Calculated properties

Re segregated at the Σ5 (310)[001] symmetric tilt grain boundary in bcc W, substituting for W 2.1 Å from the boundary plane, one solute atom per 0.79 nm² | DFT-r2SCAN (remark: this method missed its lab check) | segregation energy relative to a substitutional site in bulk W (negative = favorable segregation) -0.25 eV